Mg2LaWO6 in R3
functional: DFT (r2SCAN)
calculated density: 6.613 g/cc
average nearest-neighbor distance ⟨d_NN⟩: 2.034 Å
a: 5.408 Å
lattice parameter c: 13.90 Å
La-site bond length averaged over the 6 nearest neighbours: 2.503 Å

YAlO₃ in Pnma, no. 62, +1% biaxial strain in the (100) plane
functional: DFT (PBEsol)
electron effective mass m*: 1.54 m_0

L10 VRh
functional: DFT (PBEsol)
c13: 193.4 GPa
c33: 403.1 GPa
c44: 136.2 GPa
isotropic Poisson ratio (VRH): 0.316
isotropic aggregate V_P: 6.454 km s⁻¹
transverse sound velocity v_t of the polycrystalline aggregate: 3.346 km s⁻¹

Au₄Ag₂Bi₃ in C2/m, no. 12
functional: rVV10
remark: doubtful: it includes the strain energy of another functional's geometry
E_form: 0.11 eV/atom